First-principles data

- H-terminated Si(111) (one H per top-layer Si atom), surface Si atom (bonded to 3 Si, and to O of the adsorbate; 0.7 Å below the adsorbate-free surface's top heavy atom; one of 2 alike) beside reacted RuO4 (split into Ru (on Si), 2 × OH (with H from the slab, on Si) and 2 × O (on Si)), coverage 0.87 per nm²: r²SCAN+rVV10 (remark: other products may be lower) shortest bond length Si-Si 2.31 Å, longest bond length Si-Si 2.39 Å, bond length Si-O (to the adsorbate) 1.68 Å